Calculated properties

We ran r2SCAN meta-GGA on a neutral B vacancy defect in KB2TaO6 (space group Pmn21, No. 31) (40-atom cell, from the pure elements) and found that its formation energy is 9.3 eV. We ran r2SCAN meta-GGA on SrCaHf2O6 (space group Imm2, No. 44) and found that its lattice constant a is 5.761 Å, its lattice constant b is 8.043 Å and its lattice constant c is 5.728 Å. We ran HSE06 hybrid DFT on a neutral O vacancy defect (site 2 of 4) in GdBiO3 (space group Cm, No. 8) (30-atom cell, from the pure elements) (remark: doubtful: it includes the strain energy of another functional's geometry) and found that its formation energy is 4.3 eV. When ErNiAl (space group P-62m, No. 189) is calculated with HSE03, the calculated band gap is 0.0 eV. When a neutral Co vacancy (site 1 of 2) in MoRu7Co2 (space group Cm) (30-atom cell) is calculated with r²SCAN+rVV10, the density of states within about 0.4 eV of the Fermi level is 1.016 states/eV per atom. When ZnCd3Hg2S6 (space group P1) is calculated with PET-OMat-S (machine-learned potential), the formation energy is -0.5 eV per atom. We ran DFT (PBEsol) on Pb on the Al site (site 3 of 4) in ScHf3Al8 (space group P3m1, No. 156) (1 in 24) and found that its density of states within about 0.4 eV of the Fermi level is 0.403 states/eV per atom. When MoVTe4 (space group Cm, No. 8) is calculated with r²SCAN+D3(BJ), the formation energy is -0.3 eV per atom. We ran vdW-DF-cx on LaPdGeP (100) (space group P4/nmm, No. 129) (6.2 Å film) and found that its work function is 3.5 eV. When a sheet of WSSe (space group Pmma) (1 layer) is calculated with TASK, the ionization energy is 5.4 eV. We ran DFT (PBEsol) on V2IrC (space group R3m, No. 160) and found that its formation energy is -0.6 eV per atom. When Pb substituting for Cd in chalcopyrite CdSnP2 (space group I-42d) (1 in 8) is calculated with DFT-LDA (remark: doubtful: it includes the strain energy of another functional's geometry), the substitution energy is 1.6 eV. We ran HSE06 hybrid DFT on Mo on the Bi site (6-fold site) in BiNbO4 (space group P-1, No. 2) (1 in 4) and found that its lattice constant a is 5.444 Å, its lattice constant b is 7.551 Å, its lattice constant c is 7.819 Å, its mean distance from the doped site to its 6 nearest neighbours is 2.145 Å and its change in volume per atom is -4.815 %. We ran HSE03 on tetragonal WO3 (space group P4/ncc, No. 130) (remark: doubtful: the cell's symmetry or starting geometry may have kept it from a lower structure) and found that its calculated smallest direct gap is 1.455 eV. As measured, WO3 (P21/c) has a smallest direct gap of 3.5 eV (direct optical gap, photoelectrochemical). When a neutral S vacancy (site 3 of 4) in Pb3SnS4 (space group Pm) (32-atom cell, from the pure elements) is calculated with HSE06 hybrid DFT (remark: doubtful: it includes the strain energy of another functional's geometry), the formation energy is 2.1 eV. We ran TASK on a neutral Te vacancy defect (site 3 of 4) in a sheet of ReTe2 (36-atom cell) and found that its calculated widest gap near the Fermi level is 0.887 eV and its calculated gap between filled and empty levels is 0.887 eV. We ran DFT (PBEsol) on MnPt3Cu (110) (space group Cmcm, No. 63) (7.6 Å film) (remark: not the ground state) and found that its magnetic moment is 0.9 μB per atom. We ran rev-vdW-DF2 on CaNi3Al2 (space group P6/mmm, No. 191) and found that its density of states within about 0.4 eV of the Fermi level is 0.448 states/eV per atom. When SrCa3Pd4Cu2Ge6 (space group Cm, No. 8) is calculated with r2SCAN meta-GGA, the formation energy is -0.6 eV per atom. When a neutral O interstitial in KCdN3O6 (space group R3, No. 146) (33-atom cell) is calculated with DSH, the calculated widest gap near the Fermi level is 6.790 eV and the calculated gap between filled and empty levels is 6.790 eV. When a (11-20)-oriented slab of CaAuAs (about 11 Å thick (on the ordered crystal's own axes), with Bi for the outermost As) is calculated with vdW-DF3-opt2 (remark: doubtful), the work function is 3.9 eV. We ran HSE06 hybrid DFT on a neutral As vacancy defect (site 4 of 4) in InGa5P2As4 (space group Cm, No. 8) (36-atom cell) and found that its calculated widest gap near the Fermi level is 0.593 eV and its calculated gap between filled and empty levels is 0.000 eV. We ran r²SCAN+rVV10 on Mn on the Al site in β1-Cu3Al (1 in 8) (remark: doubtful) and found that its substitution energy is 0.8 eV. When Bi4As2S3 (space group P-3m1, No. 164) is calculated with CAM-B3LYP (remark: doubtful: the k-mesh, or the interpolation on it, may be too coarse), the calculated widest gap near the Fermi level is 2.715 eV and the calculated gap between filled and empty levels is 2.715 eV.